compound; theory; log10 of the p-type carrier density in 1/cm³; acceptor ionization energy [eV]; log₁₀ of the charge carried by compensating defects in e per cm³; dopant supersaturation [eV]
CdTe, doped with 10^17.2 cm⁻³ P, grown at 1000 °C with anion share 0.2; VASP (PBEsol with hybrid band edges); 17.08; 0.0498; 16.71; -0.777